Calculated properties

Task: estimate the r2SCAN result for Na₃LiWO₅ (space group P1̄).
Answer: volumetric mass density 4.98 g/cc, decomposition energy ΔEd (compound minus competing phases) -2 meV per atom and E_coh 4.93 eV/atom

Q: What does r2SCAN give for NaBrO₂ (space group P2₁/c)?
A: The volumetric mass density is 3.33 g/cc, the decomposition energy ΔEd (compound minus competing phases) is 323 meV per atom and the E_coh is 2.60 eV/atom.

Q: What does r2SCAN give for Dy₅Hg₂Sn (space group I4/mcm)?
A: The volumetric mass density is 10.10 g/cc and the D(EF) is 0.468 per eV per atom.

Q: What does r²SCAN+rVV10 give for Sr5Sb3 (space group P63/mcm)?
A: The volumetric mass density is 4.60 g/cc, the decomposition energy ΔEd (compound minus competing phases) is -42 meV per atom, the E_coh is 3.49 eV/atom and the D(EF) is 0.04 per eV per atom.